* Si(100)-(2×1):H,NH2 with one of each on every dimer and all NH2 along the same edge of the row, B atom (bonded to 3 F, and to N of the surface) of intact adsorbed BF3, 0.85 nm⁻² coverage: PBEsol ΔSCF on r²SCAN+rVV10 geometries (remark: its lab check passed, but had no case like this) B 1s BE (vs. E_vac of the adsorbate-free surface, one-point calibration to experiment) 197.97 eV